compound & symmetry & method & result \\
\hline
Ga4As3N & No. 215 & DFT (r2SCAN) & mean linear thermal expansion (100 K) 3.1 ppm/K; mean linear thermal expansion (200 K) 6.1 ppm/K; mean linear thermal expansion (300 K) 7.2 ppm/K; mean linear thermal expansion (400 K) 7.7 ppm/K; mean linear thermal expansion (500 K) 8.0 ppm/K; mean linear thermal expansion (700 K) 8.2 ppm/K \\
TiZrN2 & No. 166 & DFT (r2SCAN) & mean linear thermal expansion (1000 K) 9.4 ppm/K; mean linear thermal expansion (1300 K) 9.5 ppm/K \\
C15 Cr2Nb & - & DFT (r2SCAN) & mean linear thermal expansion (100 K) 2.9 ppm/K; mean linear thermal expansion (200 K) 5.0 ppm/K; mean linear thermal expansion (300 K) 5.6 ppm/K; mean linear thermal expansion (400 K) 5.9 ppm/K; mean linear thermal expansion (500 K) 6.0 ppm/K; mean linear thermal expansion (700 K) 6.1 ppm/K \\
wolframite TaInO4 & No. 13 & DFT (r2SCAN) & mean linear thermal expansion (100 K) 1.2 ppm/K; mean linear thermal expansion (200 K) 2.9 ppm/K; mean linear thermal expansion (300 K) 4.1 ppm/K; mean linear thermal expansion (400 K) 4.7 ppm/K; mean linear thermal expansion (500 K) 5.1 ppm/K; mean linear thermal expansion (700 K) 5.5 ppm/K \\